| Crystal | Space group | Case | Theory | Remark | Result | observed |
|---|---|---|---|---|---|---|
| monoclinic MgCdZnTe2Se | C2, no. 5 | - | OFR2 | - | electron effective mass m* 0.13 m0 | - |
| rhombohedral CaZn3O4 | R-3m, no. 166 | - | rigid-ion Morse (force field) | - | average volume per atom 10.1 Å3/atom | - |
| L10 manganese aluminum | - | -0.5% uniaxial deformation along [100] | PBEsol | - | average volume per atom 12.7 Å3/atom | - |
| NbTiSi | P-62m | - | mBEEF | - | density of states within about 0.2 eV of the Fermi energy 0.709 states/eV per atom | - |
| orthorhombic TiMoC | Pmn2_1, no. 31 | - | r²SCAN+SOC | - | calculated bandgap energy 0.00 eV | - |
| monoclinic Mg6IrRh2Cu3 | C2/m, no. 12 | under 6 GPa pressure | PET-OMAD-S (machine-learned potential) | - | lowest zone-center optical phonon frequency (negative if imaginary) 52.26 cm^-1 | - |
| monoclinic In3GaAlSb5 | Cm, no. 8 | - | PBEsol | - | calculated bandgap energy 0.00 eV | - |
| zinc-blende beryllium sulfide | - | +3% (001) biaxial strain, out-of-plane dimension fixed | r2SCAN | - | elastic strain energy 17.07 meV atom⁻¹; mean biaxial stress (tension positive) 6.079 GPa | - |
| tetragonal Y3Ir2Au | P4/mmm, no. 123 | - | MS-PBEl | - | ΔHf -0.80 eV/atom | - |
| cubic NiPd2Zn | Fm-3m, no. 225 | - | r2SCAN | - | ΔHf -0.28 eV/atom | - |
| tetragonal Ba2CoPdN | P4/mmm, no. 123 | - | SevenNet-0 (machine-learned potential) | - | highest Γ-point phonon frequency of the simulation cell 809.1 cm^-1 | - |
| tetragonal Rb2InBr5 | P4/mmm, no. 123 | - | PBEsol | - | electron effective mass m* 0.43 m0 | - |
| tetragonal TaPt3Zn2 | P4/mmm, no. 123 | - | PBEsol | - | C33 269.6 GPa; C44 107.6 GPa; isotropic Poisson ratio (VRH) 0.319; longitudinal sound speed in the polycrystalline material 4.443 km s⁻¹; isotropic aggregate VS 2.290 km s⁻¹; θD from elastic constants 312.2 K | - |
| rhombohedral CdMgSSe | R3m, no. 160 | ε_biax = -0.75% in the (0001) plane | LDA | - | average volume per atom 24.4 Å3/atom | - |
| trigonal Zr2NbVN4 | P3m1, no. 156 | - | MACE-MPA-0 (machine-learned potential) | - | average volume per atom 11.0 Å3/atom | - |
| orthorhombic V5Ru | Cmmm, no. 65 | - | optB88-vdW | - | calculated bandgap energy 0.00 eV | - |
| rhombohedral Cs2SrS2O8 | R-3m, no. 166 | - | mBJ | - | calculated bandgap energy 8.41 eV | - |
| L12 Mn3Ge | Pm-3m | -2.4% uniaxial strain along [001] | SCAN+rVV10 | - | net spin moment 1.76 μB/atom | unstrained Mn3Ge (D0_22, I4/mmm): saturation moment per atom 0.23 μB (298 K, composition Mn3.4Ge) |
| hexagonal PbGe5 | P6_3mc, no. 186 | - | PET-OMAD-S (machine-learned potential) | - | average volume per atom 25.6 Å3/atom | - |
| tetragonal BeHg3S4 | I-42m, no. 121 | - | rVV10 | doubtful: the gap is so narrow that the bands may be inverted | electron effective mass m* 0.04 m0 | - |
| cubic LaNi4Cu | F-43m, no. 216 | - | PBEsol | without LO-TO splitting | maximum zone-center phonon frequency (no LO-TO splitting) 313 cm^-1 | - |
| ZnPbP2 | I-42d | - | r2SCAN | - | a-axis lattice constant 5.740 Å; c-axis lattice parameter 11.59 Å; mass per unit volume 5.819 g cm⁻³; average nearest-neighbor distance ⟨dNN⟩ 2.439 Å; shortest Pb–X distance (X in the first shell) 2.619 Å; longest center-to-vertex distance in the Pb coordination polyhedron 2.619 Å | - |
| hexagonal LiAuSn | P6_3/mmc, no. 194 | - | HSE06 | doubtful: it includes the strain energy of another functional's geometry | ΔHf -0.41 eV/atom | - |
| ScTa5 | Cmmm | - | PBEsol | - | density of states within about 0.2 eV of the Fermi energy 1.479 states/eV per atom; G_Hill 52.11 GPa; E_VRH 141.3 GPa; direction-averaged ωp 5.211 eV; mean ρ0 × λ over crystal directions 7.073 10⁻¹⁶ Ω m²; isotropic Poisson ratio (VRH) 0.356 | - |